Simulation summary

Q: What does r²SCAN give for interstitial Zn in inverse spinel Zn2SnO4 (space group Imma) (remark: may include the filling of a band)?
A: The E_bind (single Zn interstitial) is -2.27 eV and the voltage for inserting one zinc atom is -1.14 V.

Task: estimate the HSE06 result for full-Heusler Na2TlSb.
Answer: calculated band gap Eg 0.79 eV

Q: What does r²SCAN+rVV10 give for the (101) surface of D022 NbAl3 (space group I4/mmm)?
A: The surface energy γ is 2.29 J/m².

Q: What does r²SCAN+rVV10 give for cubic ordered CdSe0.75S0.25 (space group P-43m)?
A: The density ρ is 5.42 g/cm³, the energy above the convex hull of competing phases is 5 meV per atom and the cohesive energy per atom is 2.80 eV/atom.